wurtzite zinc monoselenide (space group P63mc, hexagonal) by r2SCAN (remark: signs depend on the cell's orientation) -> r33^el -2.44 pm/V, r13^el 1.01 pm/V, r51^el 0.99 pm/V
shortite Na2Ca2(CO3)3 by r2SCAN (remark: signs depend on the cell's orientation) -> r33^el 0.85 pm/V, r13^el -0.61 pm/V, r51^el -0.63 pm/V, r42^el -0.22 pm/V, r23^el -0.21 pm/V